First-principles data

Q: What does HSE06 on r²SCAN+rVV10 geometries give for a free-standing (011) film of 8 cation layers cut from polar orthorhombic (Pca21) Hf0.5Zr0.5O2 (polar axis c, Hf and Zr in alternate planes, with 1 × (F⁻ added on the positive face and O replaced by F on the negative face) per 37 Å² cell) (remark: not checked against measurements; the k-mesh can miss a band edge)?
A: The ionization potential (IP) on the positive-polarization side is 9.05 eV, the ionisation potential at the negatively polarised face is 6.85 eV, the Eea (positively polarised face) is 3.94 eV, the P− surface electron affinity is 1.73 eV and the calculated band gap Eg (counting any surface states) is 5.12 eV.

Task: estimate the one-shot HSE06 on r²SCAN+rVV10 orbitals and geometries result for a free-standing (011) slab of monoclinic (P21/c) ZrO2 with 8 cation layers (NH3 adsorbed on both faces, 1 per 38 Å² on each) (remark: this method missed its lab check; sensitive to the arrangement of H; the k-mesh can miss a band edge).
Answer: ionisation energy I from bulk Ev (mean of top and bottom faces) 6.84 eV

Task: estimate the r²SCAN+rVV10 result for a vacuum-separated HfO2 (010) slab containing 6 cation planes and constructed from the non-centrosymmetric orthorhombic structure (space group Pca2_1) (clean slab at -3% equibiaxial strain, polar axis along [001]) (remark: not checked against measurements; the k-mesh can miss a band edge).
Answer: ionization energy averaged over both surfaces 7.75 eV, electron affinity averaged over both surfaces 3.57 eV and calculated band gap Eg (counting any surface states) 4.18 eV